Calculated properties

Calculations on the (101) surface of Ag2ZnGeTe4 (I-4) with r2SCAN+rVV10 yield a surface energy of 0.41 J/m². Calculations on HgCd2Te2Se (Cmc21) with r2SCAN+rVV10 yield a magnetic moment of 0.00 μB per atom. Calculations on Cu₂TiO₃ (Pmmn, #59) with r2SCAN+U+rVV10 yield a volume of 10.4 Å³ per atom. With r2SCAN+rVV10, we obtain for AlSi₂C₂N (P3m1, #156) a shear modulus of 170 GPa and a Young's modulus of 407 GPa. With r2SCAN, from the optical spectrum, we obtain for LaSe₂ (P4/nmm, #129) a plasma energy of the free electrons of 5.03 eV. With r2SCAN+rVV10, we obtain for the (041) surface of Li2B (Cmcm) a surface energy of 0.65 J/m². With r²SCAN, we obtain for Cs₂RbCuSiTe₄ (Cm, #8) a shear modulus of 6 GPa and a Young's modulus of 16 GPa. Calculations on VW₆O₁₂ (R3̄, #148) with r²SCAN yield a shear modulus of 69 GPa and a Young's modulus of 175 GPa. Calculations on Ag₂In₂TeS₃ (C2, #5) with r2SCAN+rVV10 with the gap of HSE06, with independent particles yield a film's extinction coefficient k at 193 nm of 1.65 and a film's refractive index n at 193 nm of 2.45. Calculations on KNa₅AlAs₃ (P2₁/c, #14) with r²SCAN yield a magnetic moment of 0.00 μB per atom. With strained cells' stresses (r2SCAN), we obtain for PdBr₂ (P2₁/c, #14) a longitudinal modulus, as AMSET was given it of 21 GPa. With r²SCAN, we obtain for LaFe₃IrSb₁₂ (R3̄, #148) a shear modulus of 71 GPa and a Young's modulus of 172 GPa. With DD-r2SCANH with spin-orbit coupling, we obtain for Na₃YSi₆O₁₅ (C2/m, #12) an excess of the least direct gap over the band gap by DD-r2SCANH of 0.07 eV. Calculations on Ag₃SnGe₃SiP₆ (001) (I222, #23) with r2SCAN+rVV10 yield a surface energy of 1.13 J/m². Calculations on MgZr₃C (Pm3̄m, #221) (spin-orbit: if heavy) with r²SCAN yield a phonon-limited resistivity at 300 K along the best direction in r2SCAN, with any correction for spin-orbit coupling of 33.01 μΩ cm, a ratio of the highest to the lowest resistivity by direction in r2SCAN, with any correction for spin-orbit coupling of 1.00, a phonon-limited resistivity at 77 K by Ziman's formula in r2SCAN, with any correction for spin-orbit coupling of 4.95 μΩ cm, a rise of the phonon-limited resistivity with temperature at 300 K in r2SCAN, with any correction for spin-orbit coupling of 0.378 % per K, a Drude lifetime of the electrons at 300 K in r2SCAN, with any correction for spin-orbit coupling of 10.7 fs and a plasma energy in r2SCAN of 3.73 eV. With r2SCAN+rVV10, we obtain for Dy₂Se₅ (Cmcm, #63) a formation energy of -1.57 eV per atom.